Calculated properties

Crystal, System, Theory, Remark, Result
MeOH adsorbed on bare IrO2(110), "coverage 0.83 per nm², intact", r2SCAN+rVV10, this method missed its lab check; the thin slab distorts, "E_slab+ads − E_slab − E_ads,free -2.24 eV"
unsupported 8-cation-layer (011) slab cleaved from ferroelectric o-HfO₂ (Pca21), "polar axis c, with 1 × (O added as a peroxide) on each face per 37 Å² cell", r2SCAN+rVV10, not checked against measurements; the bare film is only metastable; it may have no barrier to the lower form; only metastable, "ΔIP vs. bare film (bulk VBM reference, mean of both surfaces) 0.23 eV"
alpha-Al₂O₃, "Re_Al defect, charge +2, spin 1, about C1 symmetry, nucleus: O with 3 Al at 1.88 to 2.05 Å and 1 Re at 1.95 Å, 1.95 Å from the atom with the most spin", DFT-HSE06, -, ¹⁷O Fermi contact term -3.22 MHz; electron–nuclear dipolar coupling constant T for ¹⁷O (A∥ = A_iso + 2T) 5.32 MHz; e²qQ/h for ¹⁷O -3.05 MHz; asymmetry of the EFG tensor 0.73; Voronoi atomic spin population ρ 0.129 electrons; site-projected net spin of s character (PAW sphere) 0.001 electrons
pristine AlN(101̄0), "surface Al atom (bonded to 3 N, and to O of the adsorbate; level with the adsorbate-free surface's top heavy atom) beside intact adsorbed N2O, coverage 1.08 per nm²", r2SCAN on r2SCAN+rVV10 geometries, -, "Q_Bader of Al (ground state) 2.42 e; QTAIM charge of Al in the presence of the core hole, including the hole's charge 2.72 e"